formula & space group & system & functional & remark & result \\
\hline
orthorhombic As$_3$GePd$_4$Sr$_2$ & No. 21 & Ba replacing Sr, 1 in 6 & optB88-vdW & - & density of states within about 0.4 eV of the Fermi level 0.528 states/eV per atom \\
L12 AuCu$_3$ & - & Hf replacing Cu, 1 in 24 & MS1 & - & density of states within about 0.4 eV of the Fermi level 0.319 states/eV per atom \\
tetragonal AsAu$_5$Ba$_2$Sb$_2$ & No. 115 & - & MS0 & doubtful & density of states within about 0.4 eV of the Fermi level 0.298 states/eV per atom \\
monoclinic As$_3$S$_2$Sc$_6$Se & No. 12 & neutral Sc antisite on the As site (site 2 of 2), 36-atom cell & DFT-r2SCAN & - & density of states within about 0.4 eV of the Fermi level 0.500 states/eV per atom \\
monoclinic AgF$_5$Rh & No. 15 & - & r²SCAN+rVV10 & - & density of states within about 0.4 eV of the Fermi level 0.455 states/eV per atom; spin polarisation near the Fermi level -67.53 %; largest spin moment on one atom 0.418 μB \\
orthorhombic AuLa$_2$P$_4$Pd$_3$ & No. 21 & Te replacing P (site 2 of 3), 1 in 12 & HSEsol & - & density of states within about 0.4 eV of the Fermi level 0.294 states/eV per atom \\
triclinic Ca$_2$InMg$_3$Zn & No. 2 & - & DFT-HSE06 & - & density of states within about 0.4 eV of the Fermi level 0.424 states/eV per atom; energy of mixing from Ca2Mg3Zn2 and Ca2Mg3In2 in the C2/m structure 1.601 meV/atom \\
B11 AuTi & No. 129 & Pd replacing Ti, 1 in 16 & DFT-HSE06 & - & density of states within about 0.4 eV of the Fermi level 0.457 states/eV per atom \\